First-principles data

## Mn + Te system (two neutral atoms in free space), lowest electronic state found, classical scattering by the repulsive part of the potential, by centre-of-mass energy
scalar-relativistic MP2 results
remark: not checked against measurements; less sure, as one determinant describes the pair poorly
σMT(E = 100 eV): 4.55 Å²
σMT(E = 300 eV): 2.83 Å²
σMT(E = 1000 eV): 1.49 Å²
σMT(E = 3000 eV): 0.783 Å²